Relaxed structures from a DFT study of the reaction O-Hf(NEtMe)3* + H2O → O-Hf(NEtMe)2(OH)* + HNEtMe (co-reactant's ligand exchange; following O-H* + Hf(NEtMe)4 → O-Hf(NEtMe)3* + HNEtMe; the grafted Hf is bonded to two O of the surface) on amorphous InGaZnO4 with 6.9 OH per nm²

They can include metastable forms and reference structures, such as a clean host or a free molecule. Learned potentials proposed many of the starting structures, and made any amorphous part.

A slab (C6Ga12H30HfIn12N2O56Zn12), relaxed in r2SCAN+rVV10 with the first 49 atoms held:
131
Lattice="10.829 0 0 0.3179 10.7511 0 0 0 30" pbc="T T F"
H 6.159 1.301 6.038
H 9.985 6.903 6
O 6.706 1.677 6.732
H 1.832 8.44 6.737
O 10.09 6.826 6.95
O 8.868 9.608 7.05
H 6.772 5.285 7.134
O 2.513 8.651 7.381
H 3.297 10.146 7.561
Zn 3.717 7.121 7.902
Zn 6.086 3.032 8.03
O 6.423 4.947 7.963
O 2.601 5.678 8.016
In 7.698 0.346 8.124
Zn 0.766 6.134 8.088
Ga 9.493 8.29 8.071
O 3.888 10.652 8.162
O 5.386 7.717 8.442
O 4.489 2.702 9.114
O 0.259 7.92 9.051
O 1.716 3.176 9.243
Zn 1.709 9.127 9.236
Ga 4.83 9.322 9.173
O 7.258 2.042 9.269
In 2.622 1.39 9.402
H 9.552 5.044 9.396
O 10.501 5.272 9.447
O 8.415 7.617 9.45
O 6.345 10.305 9.376
In 3.377 4.463 9.578
In 6.727 6.307 9.645
O 9.246 10.39 9.787
O 0.994 0.127 9.881
O 3.435 8.628 10.243
In 5.629 1.426 10.6
O 8.09 4.944 10.619
O 4.987 5.459 10.582
Ga 10.218 0.599 10.681
O 9.913 2.411 10.734
Zn 8.079 2.971 10.749
In 10.23 7.105 10.838
In 7.68 9.351 10.783
In 0.573 3.853 10.89
O 3.678 0.929 11.12
O 2.184 5.177 11.183
Zn 4.381 7.154 11.381
O 6.286 7.765 11.385
O 6.467 2.804 11.964
Zn 2.419 8.978 11.968
O 0.552 8.516 11.883
O 6.562 0.061 11.974
O 1.536 2.34 12.112
O 10.395 5.545 12.203
Zn 5.675 4.563 12.283
Ga 8.677 4.986 12.428
O 9.967 0.337 12.53
O 8.751 8.32 12.488
Ga 2.89 1.197 12.882
O 3.315 7.331 12.904
Ga 7.089 7.546 13.059
Ga 10.281 9.334 13.114
O 8.921 3.322 13.196
O 7.184 5.721 13.214
In 2.331 5.434 13.259
O 3.033 10.118 13.328
In 10.757 2.172 13.45
In 6.517 1.227 13.611
O 4.293 4.64 13.675
O 4.439 1.683 13.894
Zn 4.078 8.635 14.174
O 5.992 8.374 14.253
O 0.954 4.066 14.446
O 1.62 1.348 14.496
O 1.235 6.626 14.677
Ga 4.762 3.274 14.791
O 10.736 9.562 14.887
O 6.62 2.882 14.998
Ga 8.403 3.377 14.992
O 7.744 10.695 15.024
H 1.733 7.297 15.185
Zn 1.834 10.309 15.245
O 9.71 2.11 15.43
H 5.877 5.994 15.414
O 9.071 4.998 15.567
Ga 0.167 5.359 15.608
Zn 9.202 0.306 15.731
O 2.877 8.705 15.738
Ga 6.913 9.179 15.655
O 8.201 7.887 15.957
In 1.47 2.623 16.122
O 3.614 3.241 16.279
O 6.188 5.63 16.252
Zn 10.099 8.39 16.356
Ga 7.924 6.154 16.528
H 3.409 8.81 16.538
H 3.733 4.019 16.837
O 1.389 0.719 17.027
O 10.592 6.685 16.971
O 5.676 9.453 16.958
H 5.552 10.391 17.131
O 0.738 4.267 17.158
H 6.962 3.592 17.319
O 9.851 10.076 17.403
H 0.678 0.5 17.641
H 2.052 7.171 18.006
H 9.122 10.062 18.029
H 8.457 3.138 18.186
C 7.438 3.518 18.299
N 8.343 5.85 18.43
Hf 10.615 5.358 18.558
H 8.907 7.858 18.814
H 2.61 9.427 18.823
H 6.872 2.778 18.869
H 0.866 9.158 18.944
C 7.415 4.855 19.02
H 6.395 5.259 18.998
C 2.041 7.349 19.085
H 7.178 7.538 19.061
C 8.186 7.12 19.174
C 1.839 8.841 19.33
H 3.032 7.048 19.466
N 1.017 6.502 19.69
O 10.208 3.99 19.884
H 7.694 4.72 20.071
H 8.37 6.959 20.243
H 9.828 3.257 20.36
H 1.883 9.085 20.393
C 1.107 6.456 21.138
H 0.421 5.706 21.533
H 2.123 6.187 21.463
H 0.86 7.418 21.604

A slab (C6Ga12H30HfIn12N2O56Zn12), relaxed in r2SCAN+rVV10 with the first 49 atoms held:
131
Lattice="10.829 0 0 0.3179 10.7511 0 0 0 30" pbc="T T F"
H 6.159 1.301 6.038
H 9.985 6.903 6
O 6.706 1.677 6.732
H 1.832 8.44 6.737
O 10.09 6.826 6.95
O 8.868 9.608 7.05
H 6.772 5.285 7.134
O 2.513 8.651 7.381
H 3.297 10.146 7.561
Zn 3.717 7.121 7.902
Zn 6.086 3.032 8.03
O 6.423 4.947 7.963
O 2.601 5.678 8.016
In 7.698 0.346 8.124
Zn 0.766 6.134 8.088
Ga 9.493 8.29 8.071
O 3.888 10.652 8.162
O 5.386 7.717 8.442
O 4.489 2.702 9.114
O 0.259 7.92 9.051
O 1.716 3.176 9.243
Zn 1.709 9.127 9.236
Ga 4.83 9.322 9.173
O 7.258 2.042 9.269
In 2.622 1.39 9.402
H 9.552 5.044 9.396
O 10.501 5.272 9.447
O 8.415 7.617 9.45
O 6.345 10.305 9.376
In 3.377 4.463 9.578
In 6.727 6.307 9.645
O 9.246 10.39 9.787
O 0.994 0.127 9.881
O 3.435 8.628 10.243
In 5.629 1.426 10.6
O 8.09 4.944 10.619
O 4.987 5.459 10.582
Ga 10.218 0.599 10.681
O 9.913 2.411 10.734
Zn 8.079 2.971 10.749
In 10.23 7.105 10.838
In 7.68 9.351 10.783
In 0.573 3.853 10.89
O 3.678 0.929 11.12
O 2.184 5.177 11.183
Zn 4.381 7.154 11.381
O 6.286 7.765 11.385
O 6.467 2.804 11.964
Zn 2.419 8.978 11.968
O 0.557 8.512 11.879
O 6.572 0.07 11.968
O 1.532 2.334 12.111
O 10.387 5.544 12.204
Zn 5.667 4.556 12.27
Ga 8.673 4.977 12.433
O 9.975 0.337 12.535
O 8.757 8.322 12.469
Ga 2.888 1.201 12.884
O 3.309 7.327 12.901
Ga 7.1 7.561 13.062
Ga 10.283 9.33 13.105
O 8.92 3.327 13.239
O 7.187 5.732 13.221
In 2.332 5.432 13.26
O 3.016 10.122 13.333
In 10.756 2.18 13.456
In 6.505 1.228 13.61
O 4.299 4.636 13.668
O 4.432 1.699 13.897
O 5.974 8.446 14.191
Zn 4.063 8.633 14.172
O 0.943 4.077 14.409
O 1.607 1.347 14.502
O 1.268 6.633 14.718
Ga 4.775 3.287 14.814
O 10.733 9.511 14.884
O 6.618 2.85 15.022
Ga 8.397 3.341 15.038
H 5.835 5.779 15.039
O 7.759 10.703 15.007
H 1.776 7.306 15.222
Zn 1.817 10.295 15.239
O 9.708 2.075 15.471
Ga 0.219 5.355 15.62
Ga 6.926 9.186 15.6
Zn 9.224 0.25 15.722
O 9.042 4.937 15.696
O 8.185 7.823 15.726
O 2.866 8.69 15.733
O 6.039 5.572 15.96
In 1.477 2.601 16.134
O 3.607 3.244 16.282
Zn 10.057 8.287 16.317
Ga 7.726 6.152 16.36
H 3.365 8.769 16.556
H 3.705 4.032 16.832
O 1.379 0.679 17.022
O 10.517 6.596 17.027
O 5.783 9.352 16.997
O 0.759 4.25 17.124
H 5.679 10.27 17.265
O 9.835 9.971 17.368
H 0.672 0.451 17.639
H 9.326 2.579 17.615
H 9.146 9.994 18.038
H 5.204 6.242 18.077
O 9.166 3.245 18.293
H 6.799 4.262 18.325
Hf 10.047 5.013 18.278
N 7.969 5.997 18.293
H 9.022 7.784 18.707
H 7.259 7.975 18.757
C 6.895 5.175 18.916
H 2.012 6.394 18.87
C 5.544 5.866 19.043
C 8.087 7.296 18.989
H 0.884 7.72 19.149
H 4.809 5.148 19.415
C 1.574 7.032 19.642
H 5.569 6.698 19.749
H 7.239 4.865 19.912
H 8.117 7.131 20.071
H 2.376 7.621 20.09
N 10.674 5.33 20.177
C 0.876 6.204 20.707
H 9.337 3.831 20.821
C 10.071 4.528 21.231
H 1.623 5.595 21.241
H 0.44 6.875 21.465
H 10.827 3.935 21.765
H 9.563 5.159 21.975

A slab (C6Ga12H30HfIn12N2O56Zn12), relaxed in r2SCAN+rVV10 with the first 49 atoms held:
131
Lattice="10.829 0 0 0.3179 10.7511 0 0 0 30" pbc="T T F"
H 6.159 1.301 6.038
H 9.985 6.903 6
O 6.706 1.677 6.732
H 1.832 8.44 6.737
O 10.09 6.826 6.95
O 8.868 9.608 7.05
H 6.772 5.285 7.134
O 2.513 8.651 7.381
H 3.297 10.146 7.561
Zn 3.717 7.121 7.902
Zn 6.086 3.032 8.03
O 6.423 4.947 7.963
O 2.601 5.678 8.016
In 7.698 0.346 8.124
Zn 0.766 6.134 8.088
Ga 9.493 8.29 8.071
O 3.888 10.652 8.162
O 5.386 7.717 8.442
O 4.489 2.702 9.114
O 0.259 7.92 9.051
O 1.716 3.176 9.243
Zn 1.709 9.127 9.236
Ga 4.83 9.322 9.173
O 7.258 2.042 9.269
In 2.622 1.39 9.402
H 9.552 5.044 9.396
O 10.501 5.272 9.447
O 8.415 7.617 9.45
O 6.345 10.305 9.376
In 3.377 4.463 9.578
In 6.727 6.307 9.645
O 9.246 10.39 9.787
O 0.994 0.127 9.881
O 3.435 8.628 10.243
In 5.629 1.426 10.6
O 8.09 4.944 10.619
O 4.987 5.459 10.582
Ga 10.218 0.599 10.681
O 9.913 2.411 10.734
Zn 8.079 2.971 10.749
In 10.23 7.105 10.838
In 7.68 9.351 10.783
In 0.573 3.853 10.89
O 3.678 0.929 11.12
O 2.184 5.177 11.183
Zn 4.381 7.154 11.381
O 6.286 7.765 11.385
O 6.467 2.804 11.964
Zn 2.419 8.978 11.968
O 0.554 8.521 11.871
O 6.557 0.059 11.979
O 1.534 2.338 12.129
O 10.396 5.542 12.202
Zn 5.677 4.564 12.286
Ga 8.678 4.986 12.429
O 9.959 0.338 12.524
O 8.752 8.317 12.48
Ga 2.89 1.204 12.878
O 3.319 7.338 12.905
Ga 7.092 7.546 13.058
Ga 10.28 9.334 13.106
O 8.915 3.323 13.204
O 7.184 5.722 13.213
In 2.336 5.432 13.258
O 3.027 10.127 13.326
In 10.742 2.166 13.456
In 6.52 1.231 13.616
O 4.294 4.641 13.68
O 4.432 1.688 13.895
Zn 4.09 8.64 14.169
O 6.002 8.376 14.257
O 0.956 4.067 14.443
O 1.585 1.339 14.526
O 1.245 6.627 14.666
Ga 4.762 3.275 14.797
O 10.756 9.559 14.863
O 6.618 2.889 15.001
Ga 8.403 3.388 15.004
O 7.75 10.704 15.032
H 1.739 7.293 15.182
Zn 1.835 10.281 15.183
O 9.707 2.116 15.439
H 5.897 6.013 15.427
O 9.076 5.012 15.566
Ga 0.172 5.368 15.602
O 2.896 8.724 15.74
Ga 6.92 9.186 15.659
Zn 9.189 0.313 15.777
O 8.226 7.914 15.955
In 1.462 2.639 16.126
O 3.618 3.242 16.291
O 6.21 5.659 16.269
Zn 10.117 8.428 16.382
Ga 7.947 6.184 16.537
H 3.467 8.856 16.51
H 3.737 4.025 16.844
O 5.615 9.466 16.898
O 10.614 6.705 16.953
O 1.303 0.758 17.113
O 0.745 4.288 17.155
H 5.701 10.341 17.286
H 6.993 3.629 17.353
O 9.871 10.082 17.422
H 10.716 10.472 17.699
H 1.895 0.607 17.856
H 3.204 6.308 17.865
H 8.509 3.192 18.194
H 1.495 8.024 18.174
C 7.488 3.564 18.325
N 8.375 5.905 18.438
H 4.019 7.787 18.378
Hf 10.643 5.413 18.554
C 3.314 7.013 18.694
H 8.867 7.955 18.768
H 6.944 2.818 18.908
C 7.461 4.904 19.041
H 6.437 5.301 19.026
C 1.952 7.594 19.071
H 7.169 7.56 19.072
C 8.197 7.188 19.162
H 3.763 6.482 19.536
N 1.039 6.609 19.651
H 2.086 8.417 19.788
O 10.274 4.052 19.901
H 7.749 4.776 20.091
H 8.417 7.052 20.227
H 9.906 3.282 20.327
C 1.285 6.426 21.074
H 2.321 6.129 21.284
H 0.633 5.651 21.475
H 1.095 7.358 21.626

A slab (C6Ga12H30HfIn12N2O56Zn12), relaxed in r2SCAN+rVV10 with the first 49 atoms held:
131
Lattice="10.829 0 0 0.3179 10.7511 0 0 0 30" pbc="T T F"
H 6.159 1.301 6.038
H 9.985 6.903 6
O 6.706 1.677 6.732
H 1.832 8.44 6.737
O 10.09 6.826 6.95
O 8.868 9.608 7.05
H 6.772 5.285 7.134
O 2.513 8.651 7.381
H 3.297 10.146 7.561
Zn 3.717 7.121 7.902
Zn 6.086 3.032 8.03
O 6.423 4.947 7.963
O 2.601 5.678 8.016
In 7.698 0.346 8.124
Zn 0.766 6.134 8.088
Ga 9.493 8.29 8.071
O 3.888 10.652 8.162
O 5.386 7.717 8.442
O 4.489 2.702 9.114
O 0.259 7.92 9.051
O 1.716 3.176 9.243
Zn 1.709 9.127 9.236
Ga 4.83 9.322 9.173
O 7.258 2.042 9.269
In 2.622 1.39 9.402
H 9.552 5.044 9.396
O 10.501 5.272 9.447
O 8.415 7.617 9.45
O 6.345 10.305 9.376
In 3.377 4.463 9.578
In 6.727 6.307 9.645
O 9.246 10.39 9.787
O 0.994 0.127 9.881
O 3.435 8.628 10.243
In 5.629 1.426 10.6
O 8.09 4.944 10.619
O 4.987 5.459 10.582
Ga 10.218 0.599 10.681
O 9.913 2.411 10.734
Zn 8.079 2.971 10.749
In 10.23 7.105 10.838
In 7.68 9.351 10.783
In 0.573 3.853 10.89
O 3.678 0.929 11.12
O 2.184 5.177 11.183
Zn 4.381 7.154 11.381
O 6.286 7.765 11.385
O 6.467 2.804 11.964
Zn 2.419 8.978 11.968
O 0.553 8.516 11.883
O 6.563 0.061 11.976
O 1.537 2.344 12.112
O 10.397 5.544 12.204
Zn 5.674 4.563 12.285
Ga 8.678 4.986 12.429
O 9.963 0.336 12.528
O 8.752 8.318 12.487
Ga 2.89 1.196 12.88
O 3.315 7.329 12.906
Ga 7.09 7.544 13.057
Ga 10.281 9.334 13.112
O 8.92 3.317 13.191
O 7.181 5.719 13.211
In 2.329 5.433 13.262
O 3.04 10.115 13.327
In 10.754 2.17 13.444
In 6.521 1.229 13.611
O 4.292 4.638 13.678
O 4.44 1.68 13.895
Zn 4.084 8.629 14.176
O 6.001 8.373 14.255
O 1.616 1.345 14.486
O 0.964 4.067 14.464
O 1.235 6.624 14.686
Ga 4.759 3.269 14.792
O 10.742 9.571 14.881
O 6.621 2.887 14.994
Ga 8.405 3.385 14.988
O 7.749 10.702 15.032
H 1.736 7.29 15.198
Zn 1.85 10.305 15.237
O 9.714 2.118 15.43
H 5.93 5.971 15.427
O 9.077 5.02 15.519
Ga 10.986 5.361 15.616
Zn 9.206 0.311 15.734
O 2.89 8.706 15.746
Ga 6.913 9.185 15.659
O 8.212 7.913 15.988
In 1.459 2.614 16.115
O 3.604 3.24 16.278
O 6.238 5.629 16.276
Zn 10.115 8.41 16.357
Ga 7.973 6.165 16.537
H 3.447 8.841 16.526
H 3.739 4.011 16.843
O 5.642 9.468 16.928
O 1.414 0.711 17.027
O 10.583 6.699 16.972
H 5.543 10.404 17.126
O 0.67 4.229 17.178
H 7.17 3.48 17.283
O 9.937 10.104 17.404
H 0.664 0.475 17.59
H 9.266 10.115 18.091
H 8.637 3.132 18.253
C 7.594 3.46 18.29
N 8.406 5.822 18.428
Hf 10.697 5.403 18.593
H 7.034 2.707 18.849
H 6.435 5.181 18.849
H 8.938 7.833 18.838
H 1.577 7.294 18.944
C 7.461 4.811 18.968
H 7.213 7.494 19.06
C 8.223 7.083 19.184
H 10.597 1.771 19.263
H 1.355 3.708 19.485
O 1.156 6.603 19.461
H 7.646 4.706 20.038
H 1.263 1.344 20.115
C 0.353 1.945 20.171
C 0.672 3.431 20.311
N 10.329 4.3 20.291
H 8.392 6.915 20.254
H 10.595 1.593 21.021
H 1.263 3.611 21.223
C 9.573 4.211 21.514
H 8.964 3.297 21.589
H 8.897 5.061 21.615
H 10.24 4.227 22.389
